DFT results

When YSc2Rh3Ni3In3 (space group Imm2) is calculated with r2SCAN+rVV10 (remark: doubtful: it includes the strain energy of another functional's geometry), the alloy formation enthalpy from the F-43m parent compounds ScRhNiIn and YRhNiIn is 4.448 meV atom⁻¹.